Computed values

Calculations on cyclo[CCCHCHCH]* on Ir(100) with optB88-vdW//rev-vdW-DF2 (remark: the same calculation in rev-vdW-DF2 missed its lab check) yield a ΔE$_{form}$ (ref. CH$_4$(g) and H$_2$(g)) of 4.77 eV.
With r2SCAN+rVV10//rev-vdW-DF2, we obtain for cyclo[C(CHCO)CHCHCHCH]* on Rh(100) (remark: the same calculation in rev-vdW-DF2 missed its lab check) a formation energy taking H$_2$O(g), CH$_4$(g) and H$_2$(g) as reference states of 6.37 eV.
Calculations on NiCpN adsorbed on Al-terminated NiAl(100) with optB88-vdW//rev-vdW-DF2 (remark: the same calculation in rev-vdW-DF2 missed its lab check) yield an energy of formation from Ni(s), CH$_4$(g), NH$_3$(g) and H$_2$(g) of 3.85 eV.
Calculations on ZrHCl$_3$ on Al-terminated D0₂₃-ZrAl$_3$(110) with RPBE//rev-vdW-DF2 (remark: the same calculation in rev-vdW-DF2 missed its lab check) yield a formation energy referenced to solid Zr and gas-phase HCl and H$_2$ of -5.40 eV.